First-principles data

formula, space group, case, method, remark, result
TlTiS4, "P21/c, #14", -, r2SCAN+rVV10, -, V/N 23.7 Å^3/atom
LuNi3Cu2 (10-11) surface, "R3m, #160", spin polarisation off, r2SCAN, -, γ_surf 1.93 J m-2
Ba5O4Te, Cmcm, -, r2SCAN, -, theoretical density 5.48 g/cm3; signed distance to the hull of all other phases (positive above) 130 meV atom⁻¹; atomization energy per atom 4.90 eV per atom
BaTi4N4, Cmmm, -, r2SCAN, the magnetic order is undecided, maximum magnetic moment on an individual atom 0.14 μB; μ_0M_s 0.03 T; magnitude of the spin polarisation P at the Fermi energy 11 %; magnetic energy difference ΔE = E_other − EFM (lowest-energy other order) 0.3 meV per magnetic atom